DFT results

| compound | system | method | remark | energy of the conduction valley at 0.33 along Γ→Z above the CBM, undoped host [eV] | change in the conduction valley energy at 0.33 of the Γ→Z path relative to the band edge due to doping [eV] |
|---|---|---|---|---|---|
| Si3Ge (P-4m2) with Zn on 6.25% of the Ge sites (7.5×10²⁰ cm⁻³) | ordered alloy, periodic array of neutral dopants, at the undoped r2SCAN lattice, no spin-orbit coupling | TASK on r2SCAN geometries | not checked against measurements | 0.254 | -0.023 |